ωB97X-D3(BJ) run on MoOCl4 + HBr → Mo(OH)BrCl4 (addition, gas phase) finished: Hirshfeld charge on the Mo in the first reactant = 0.82 e, H-Br distance (reacting bond in the second reactant) = 1.42 Å, H-Br Mayer bond order (reacting bond in the second reactant) = 0.99